## hydroxylated α-Al<sub>2</sub>O<sub>3</sub>(0001) with a bridging OH density of 15.3 nm⁻², band of the O-H stretch of OH bonded to two Al (the lower in wavenumber of 2 such; one mode per cell) at the reacting site before the step O-H* + SiPh(OMe)3 → O-SiPh(OMe)2* + MeOH, A<sub>cell</sub> = 1.4 nm²
rev-vdW-DF2 results
remark: such values missed their lab check in r2SCAN+rVV10
wave number (harmonic): 3672 1/cm